Computed values

Na₃Ag₃CuCl₈ [C2/m] by r2SCAN+U => electrons per atom (filled shells, Ag 4d) 9.9, band centre from the valence band top (filled shells, Ag 4d) -1.74 eV, electrons per atom (filled shells, Cu 3d) 9.3, band centre from the valence band top (filled shells, Cu 3d) -4.25 eV, electrons per atom (filled shells, Cl 3p) 5.6, band centre from the valence band top (filled shells, Cl 3p) -2.80 eV
BaPd₂In₃ [Cmcm] by r²SCAN => electrons per atom (filled shells, Ba 5p) 5.9, band centre from the Fermi level (filled shells, Ba 5p) -14.09 eV, electrons per atom (filled shells, Pd 4d) 9.4, band centre from the Fermi level (filled shells, Pd 4d) -3.09 eV, electrons per atom (filled shells, In 5s) 1.2, band centre from the Fermi level (filled shells, In 5s) -5.81 eV
FrK₂Au₃Sb₂ [R3̄m] by r2SCAN+rVV10 => electrons per atom (filled shells, Sb 5p) 4.2, band centre from the valence band top (filled shells, Sb 5p) -1.77 eV
Dy6FeTe2 [P-62m] by r2SCAN+rVV10 => electrons per atom (filled shells, Te 5p) 4.3, band centre from the Fermi level (filled shells, Te 5p) -4.48 eV
W2RuB2 [Immm] by r²SCAN => electrons per atom (filled shells, W 5d) 4.8, band centre from the Fermi level (filled shells, W 5d) -3.70 eV, electrons per atom (filled shells, Ru 4d) 7.2, band centre from the Fermi level (filled shells, Ru 4d) -3.81 eV, electrons per atom (filled shells, B 2p) 2.5, band centre from the Fermi level (filled shells, B 2p) -5.40 eV
Co₅PdS₈ [F4̄3m] by r²SCAN => electrons per atom (filled shells, Co 3d) 7.6, band centre from the Fermi level (filled shells, Co 3d) -2.07 eV, electrons per atom (filled shells, Pd 4d) 9.0, band centre from the Fermi level (filled shells, Pd 4d) -3.06 eV, electrons per atom (filled shells, S 3p) 4.5, band centre from the Fermi level (filled shells, S 3p) -4.25 eV
Rh₂GaAs [P2₁/c] by r²SCAN => electrons per atom (filled shells, Rh 4d) 8.3, band centre from the Fermi level (filled shells, Rh 4d) -2.62 eV, electrons per atom (filled shells, Ga 4s) 1.2, band centre from the Fermi level (filled shells, Ga 4s) -6.46 eV, electrons per atom (filled shells, Ga 4p) 1.9, band centre from the Fermi level (filled shells, Ga 4p) -3.26 eV
Ba₄In₆Bi₇ [Im3̄m] by r2SCAN+rVV10 => electrons per atom (filled shells, Ba 5p) 6.0, band centre from the Fermi level (filled shells, Ba 5p) -14.30 eV, electrons per atom (filled shells, In 5s) 1.5, band centre from the Fermi level (filled shells, In 5s) -5.12 eV, electrons per atom (filled shells, In 5p) 2.0, electrons per atom (filled shells, Bi 6s) 1.8